1. CH3CH2CH2CH2 adsorbed on Si-terminated tetragonal WSi2(112): optB88-vdW//rev-vdW-DF2 (remark: the same calculation in rev-vdW-DF2 missed its lab check) E_f (vs. CH4(g), H2(g)) 1.19 eV